- TaW3 in C2/m: PBEsol formation energy per atom -0.1 eV/atom
- Co8Al7 in I4/mmm: r2SCAN mass density 6.43 g cm⁻³, decomposition energy (negative if stable) 22 meV per atom, atomization energy per atom 4.68 eV/atom, density of states at the Fermi energy 0.35 per eV per atom
- NaGaO2 in Pna21: DD-RSH-CAM with spin-orbit coupling calculated DD-RSH-CAM minimum direct gap minus fundamental gap 0.00 eV
- BaLaAlO4 in Pnma: HSE06 mean atomic volume 14 Å³ per atom
- LiMgScTe3 in P6_322: r²SCAN+rVV10 mean atomic volume 25 Å³ per atom
- Hg2AsCl in Pmma, Cl vacancy (V_Cl): a hydrogen-like model (on r²SCAN+rVV10's band mass) (remark: a hydrogen-like estimate) energy distance from the anion vacancy's deepest charge transition level to the closer band edge with the HSE06 hybrid functional 0.01 eV, depth of the defect donor level from the conduction band edge (HSE06 hybrid functional) 0.01 eV
- α-GeTe in R3m: rev-vdW-DF2 mass density 6.02 g cm⁻³, decomposition energy (negative if stable) -52 meV per atom; vs lab value: density = 6.19 g/cm³ (298 K)
- CaCoO(AsO4) in C2/c: r2SCAN magnetization M 0.0 μB per atom
- BaLa2Ru2Ge2O in P4/nmm: r2SCAN formation energy per atom -1.2 eV/atom
- GaB2 in P6/mmm: r²SCAN+rVV10 mean atomic volume 9 Å³ per atom
- BaCaMgMoO6 in R3: r2SCAN magnetization M 0.0 μB per atom
- VAl4 in Cm: r2SCAN modulus of elasticity in shear 61 GPa, Young's modulus 153 GPa
- K3Zn3As2P in Cmcm: r2SCAN mean atomic volume 25 Å³ per atom
- ZnSc5GaAl4O16 in P2/m: r2SCAN mean atomic volume 11 Å³ per atom
- Ni3CuSi8 in Pm-3m: r2SCAN B_0 151 GPa
- Na3ScCl6 in R-3: r²SCAN+rVV10 ε_STH − ε_VBM 3.11 eV, self-trapping energy of the hole polaron 1.25 eV
- DyPdIn in P-62m: r2SCAN B_0 96 GPa
- Li4SrO in P4/nmm, (1 1 0) slab: r2SCAN (remark: on (110), with the saddle 0.04 eV below the gas) ΔE‡_diss from NH3(g) (r²SCAN) 0.00 eV
- YScRh2Te2 in I-42d: r²SCAN+rVV10 mean atomic volume 22 Å³ per atom
- CaGaSiN3 in Cc, B incorporated on the Si sublattice (B_Si): r²SCAN, against HSE06's band edges defect donor level below the conduction band edge 3.82 eV, acceptor ionization energy ΔE_A from the valence band edge 1.23 eV, min(E_T − E_V, E_C − E_T) for the deepest defect level 1.23 eV
- V4Mn3Co in Im-3m: r2SCAN highest magnetic moment on any atom 2.07 Bohr magnetons, net magnetization 0.22 T, magnitude of the spin polarization at the Fermi level 24 %
- Ta3MoS6 in P6_3/mcm: r²SCAN+rVV10 mean atomic volume 18 Å³ per atom
- BiZnO2Cl in P4mm, (0 0 1) slab: r2SCAN (remark: may be polar) surface energy 0.6 J m⁻²
- Ni2Pd3Te5Se5 in Cm: r²SCAN+rVV10 modulus of elasticity in shear 24 GPa, Young's modulus 63 GPa
- CuMgZnAlS4 in I-4: HSE06 calculated smallest direct band-gap energy E_g,dir 3.33 eV
- BHS in R3m, (11-20) slab: r²SCAN+rVV10 surface energy 0.5 J m⁻²
- Ti2Mo2GaC3 in P6_3/mmc: r2SCAN magnetization M 0.0 μB per atom
- B13C3N12 in P-3m1: HSE06 calculated band gap 1.6 eV
- Heusler Co2FeSn in Fm-3m, (1 1 0) slab: r2SCAN r²SCAN ΔE_ads(O) -0.45 eV
- thallium(I) trithiocarbonate in C2/c, P incorporated on the S sublattice (P_S): r²SCAN+rVV10, against HSE06's band edges min(E_T − E_V, E_C − E_T) for the deepest defect level 1.05 eV, defect donor level below the conduction band edge 1.58 eV, dopant acceptor ionisation energy from the valence-band edge 1.05 eV
- Li2Mo3Te4 in P-1: r²SCAN+rVV10 modulus of elasticity in shear 28 GPa, Young's modulus 71 GPa
- Ca2HgO2(O2) in C2/m: r2SCAN magnetization M 0.0 μB per atom